Computed values

r2SCAN ΔSCF on r2SCAN+rVV10 geometries predicts that a surface Mo atom (bonded to H and 10 Mo, and to Si of the adsorbate; 0.1 Å above the adsorbate-free surface's top heavy atom; one of 2 alike) beside reacted SiH3(NEt2) (split into C4H11NSi (on Mo) and 2 × H (on Mo)) on bare Mo(110) slab (at a coverage of 0.89/nm²) (remark: its lab check passed, but had no case like this; other products may be lower) has a core-level Mo 3d5/2 binding energy (from the Fermi level, calibrated to one measured line) of 227.66 eV, a core-level Mo 3d5/2 binding-energy shift (relative to the substrate's own line) of -0.24 eV, an initial-state part of the Mo 3d5/2 shift (relative to the substrate's own line) of -0.22 eV and a final-state (screening) part of the Mo 3d5/2 shift (relative to the substrate's own line) of -0.02 eV.